DFT results

hexagonal La3IrCuNiAl3 (P-62m) / r2SCAN / DOS within ~0.4 eV of E_F 0.659 states/eV per atom
monoclinic TaNbS4 (Pm) / vdW-DF-cx / DOS within ~0.4 eV of E_F 0.658 states/eV per atom
In2Tl2Al3Bi7 (R3m) / r2SCAN / DOS within ~0.4 eV of E_F 0.119 states/eV per atom
monoclinic Pb5Si4C3 (Pm), under 0.5 GPa / r2SCAN / DOS within ~0.4 eV of E_F 0.247 states/eV per atom
orthorhombic LaNi3PtAl6 (Amm2) / PBEsol / DOS within ~0.4 eV of E_F 0.437 states/eV per atom
In2Al4N3P3 (P3m1) / HSE06 / DOS within ~0.4 eV of E_F 0.029 states/eV per atom
trigonal MoWAl10 (P312) / r2SCAN / DOS within ~0.4 eV of E_F 0.177 states/eV per atom / G_Hill 108.1 GPa / aggregate Young's modulus Y (VRH) 256.6 GPa / C11 264.2 GPa / C12 71.93 GPa / C13 62.91 GPa
orthorhombic WSn2 (Fddd) / HSE06 / DOS within ~0.4 eV of E_F 0.312 states/eV per atom